Ca4Mg2Co3Rh [C2] by HSE (remark: doubtful) -> mixing energy relative to Ca$_{2}$MgRh$_{2}$ and Ca$_{2}$MgCo$_{2}$ in the Immm structure -37.34 meV/atom
Ca$_{2}$MgCoRh [C2/c] by HSE (remark: doubtful: the cell and its end members may not have kept one structure) -> mixing energy relative to Ca$_{2}$MgRh$_{2}$ and Ca$_{2}$MgCo$_{2}$ in the Immm structure -80.50 meV/atom
Ca$_{4}$Mg$_{2}$CoRh$_{3}$ [C2] by GGA-PBEsol -> mixing energy relative to Ca$_{2}$MgRh$_{2}$ and Ca$_{2}$MgCo$_{2}$ in the Immm structure 2.052 meV/atom, Poisson's ratio (Hill) 0.309, longitudinal acoustic velocity (polycrystalline average) 4.659 km s⁻¹, S-wave velocity of the polycrystalline material 2.449 km s⁻¹, Debye temperature Θ$_{D}$ from the average sound velocity 296.7 K